DFT results

Calculations on Lu$_2$O$_2$S (lutetium oxysulfide) (P$\bar{3}$m1) with r2SCAN meta-GGA yield a bulk modulus B$_0$ of 137 GPa. Calculations on Al1 Sc1 Sm1 (I4/mmm) with r2SCAN meta-GGA yield a crystal density of 4.66 g/cm^3, an energy above the lowest-energy combination of other phases of 51 meV per atom and a DOS at the Fermi level of 0.93 per eV per atom. Calculations on K28 Li3 Rb1 Si32 (R$\bar{3}$) (without spin polarization) with r2SCAN+rVV10 yield a formation energy from the elements of -0.14 eV atom⁻¹. With r2SCAN meta-GGA, we obtain for SrUO$_4$ (strontium uranate) (Pbcm) a magnetic moment of 0.00 μB per atom. With r2SCAN+U, we obtain for Ca4 Ni3 O28 P8 V1 (P1) a volume per atom of 11.4 Å3/atom. Calculations on NaNiCoO4 (C2/m) with r2SCAN+U+rVV10 yield a volume per atom of 10.4 Å3/atom. With HSE06 hybrid DFT, we obtain for B6 C1 Li1 (Amm2) a theoretical band gap of 2.07 eV. With r2SCAN meta-GGA, we obtain for the (130) surface of Y2AcS4 (Cmcm) an E$_{surf}$ of 0.67 J m-2. Calculations on Ba3AlO5 (I4/mcm) with r2SCAN meta-GGA yield an area fraction of {001} facets in the Wulff shape of 0.0 %. With r2SCAN meta-GGA, we obtain for Sm4Re3Al5 (Amm2) a crystal density of 8.96 g/cm^3, an energy above the lowest-energy combination of other phases of 0 meV per atom and a DOS at the Fermi level of 0.50 per eV per atom. With r2SCAN meta-GGA, we obtain for Ag5 As6 Li1 Mn1 O24 Sr5 (P1) (remark: the magnetic order is undecided) a magnetic moment of 0.12 μB per atom. With r2SCAN meta-GGA, we obtain for N2 Ni6 Sn1 Zn1 (P4/mmm) a bulk modulus B$_0$ of 207 GPa.